Calculated properties

Calculations on the antipolar Pbca phase of HfO2 with Sr and Nb substituted on 3.12% and 6.25% of the cation sites, respectively (stress-free, one quasi-random Hf29Nb2SrO64 cell) with r²SCAN+rVV10 yield a mean atomic charge of Nb from Bader analysis of 2.88 e, a mean atomic charge of Hf from Bader analysis of 2.73 e, a mean atomic charge of Sr from Bader analysis of 1.59 e and a mean atomic charge of O from Bader analysis of -1.35 e.